| Crystal | Space group | Functional | Optical anisotropy Δn | Optical refractive index |
|---|---|---|---|---|
| LiAuSe | Cmcm | HSE06, of the electrons alone, at long wavelengths | 0.706 | 2.350 |
| orthorhombic LaGaO3 | Pnma | HSE06, of the electrons alone, at long wavelengths | 0.029 | 2.086 |
| PdK2I4 | P4/mmm, tetragonal | r2SCAN, of the electrons alone, at long wavelengths | 0.328 | 1.892 |
| PbPtC4N4 | P2/c, monoclinic | r2SCAN, of the electrons alone | 0.134 | 1.991 |